DFT results

crystal & symmetry & theory & remark & energy of mixing from Mg5Ag6Pb and Mg5Ag6Cd in the Immm structure [meV/atom] \\
\hline
PbCdAg$_{12}$Mg$_{10}$ & #12 & GGA-PBEsol & doubtful & 0.721 \\